Task: estimate the LDA (VWN) result for MnAu3 in P63/mmc (remark: not the ground state).
Answer: density of states within about 0.2 eV of the Fermi level 0.517 states/eV per atom, spin polarisation near the Fermi level -36.36 % and largest spin moment on one atom 3.990 μB

Task: estimate the DFT (PBEsol) result for Pd substituting for Rh (site 1 of 2) in RuRh4Pt7 in P-3m1 (6.25% Pd).
Answer: density of states within about 0.4 eV of the Fermi level 1.501 states/eV per atom

Q: What does DFT (r2SCAN) give for the ordered ZrNi₂In₀.₅Ga₀.₅ (101̄0) surface in P3̄m1 (10.8 Å thick film)?
A: The density of states within about 0.2 eV of the Fermi level is 0.638 states/eV per atom.

Q: What does hybrid DFT (HSE06) give for a neutral Ta vacancy (12-fold site) in Ta7Ir in Pm-3 (32-atom cell, Ta-rich) (remark: doubtful: it includes the strain energy of another functional's geometry)?
A: The formation energy is 3.5 eV.

Q: What does DFT (PBEsol) give for ordered InP₀.₈As₀.₂ in I4̄?
A: The lowest optical phonon at the zone centre (negative if imaginary) is 67.31 cm⁻¹.

Task: estimate the hybrid DFT (HSE06) result for a neutral Sb vacancy (10-fold site) in Au5Ag2In6Sb2 in P1 (30-atom cell).
Answer: density of states within about 0.4 eV of the Fermi level 0.316 states/eV per atom

Task: estimate the r2SCAN+SOC result for the Y₅ZrN₆ (010) surface in C2/m (5.1 Å thick film).
Answer: theoretical band gap 0.0 eV

Task: estimate the SevenNet-l3i5 (machine-learned potential) result for a neutral Y vacancy (next to 12 Ir, 1 Y and 3 Zr) in Y₃ZrIr₈ in Cm (36-atom supercell, referenced to the pure elements).
Answer: formation energy 2.8 eV

Task: estimate the r2SCAN+D4 result for Ca₄BiTe₂Br in Cccm.
Answer: hole mass (harmonic mean over directions) 0.320 m_e and median energy of the optical transitions 4.583 eV

Q: What does DFT (PBEsol) give for NaSrAs in F4̄3m?
A: The formation energy is -0.8 eV per atom.

Q: What does SOGGA give for the (001) surface of NbNi4P2 in P42/mnm (3.5 Å film)?
A: The density of states within about 0.2 eV of the Fermi level is 0.862 states/eV per atom.

Q: What does N12 give for the AgIn₄ (001) surface in I4/m (9.8 Å thick film) (remark: doubtful: the cells may differ in a second way, such as a distortion that only some of them made, so their differences needn't come from the stated change)?
A: The surface energy is 0.4 J/m².